Simulation summary

| Compound | Space group | System | Functional | Remark | ΔHf [eV per atom] | experiment |
|---|---|---|---|---|---|---|
| H6HgNa2Zn | Fm-3m | - | GGA-PBE | - | 0.10 | - |
| CaF2-type NiSi2 | - | - | PET-OMat-S (machine-learned potential) | - | -0.35 | formation enthalpy = -87 kJ/mol |
| GaSb3Se4Te2 | Cm | 2D sheet, 1L | DFT-LDA | doubtful: it includes the strain energy of another functional's geometry | -0.17 | - |
| NaInTe2 | I4/mcm | - | GGA-PBE | doubtful: it includes the strain energy of another functional's geometry | -0.57 | - |
| Co2Sn2Th | P4/nmm | - | SevenNet-l3i5 (machine-learned potential) | - | -0.36 | - |
| high-temperature tetragonal NbO5P | - | - | AM05 | doubtful: it includes the strain energy of another functional's geometry | -2.46 | - |
| CrMo2N4V | P-3m1 | - | revPBE | doubtful: it includes the strain energy of another functional's geometry | -0.64 | - |
| MoSiSn | P3_212 | - | vdW-DF-cx | doubtful: it includes the strain energy of another functional's geometry | 0.01 | - |
| CSi7 | Pm | - | GGA-PBE | - | 0.15 | - |
| BiSb3Sn2Te8 | Pm | - | rev-vdW-DF2 | - | -0.20 | - |
| Sb3Se8 | R-3 | - | revPBE | doubtful: it includes the strain energy of another functional's geometry | 0.04 | - |
| In2PAs | R3m | - | PET-OMAD-S (machine-learned potential) | - | -0.19 | - |
| Sb2SnTe4 | R-3m | 2D sheet, 1L | PET-OMat-S (machine-learned potential) | doubtful: it includes the strain energy of another functional's geometry | -0.18 | - |
| HfZrTiN3 | Imm2 | - | r²SCAN | - | -1.89 | - |
| sudburyite (PdSb) | - | - | GGA-PBEsol | - | -0.46 | - |
| BiSbTe | P3m1 | - | GGA-PBEsol | - | -0.09 | - |
| Sc2Se2Te | R-3m | 2D sheet, 1L | PET-OMat-S (machine-learned potential) | doubtful: it includes the strain energy of another functional's geometry | -1.49 | - |
| Sb4Se5S | Cm | - | PBE+D3(BJ) | - | -0.28 | - |
| HfTiSi4 | F222 | - | GGA-PBEsol | doubtful: it includes the strain energy of another functional's geometry | -0.63 | - |
| WMo2S3Se3 | Cm | sheet, 1 layer | optB88-vdW | doubtful: it includes the strain energy of another functional's geometry | -0.74 | - |
| CdFe2Sb2P6O24 | R-3 | - | GGA-PBE | - | -1.86 | - |
| PdTe2 | Pa-3 | - | GGA-PBEsol | doubtful: it includes the strain energy of another functional's geometry | -0.32 | PdTe2 (P-3m1): formation enthalpy = -75.75 kJ/mol (298.15 K, solution calorimetry) |
| NTiZr | Pmn2_1 | - | DFT-LDA | - | -1.54 | - |
| CHf4N6SiZr4 | P2/m | - | GGA-PBEsol | doubtful: it includes the strain energy of another functional's geometry | -1.70 | - |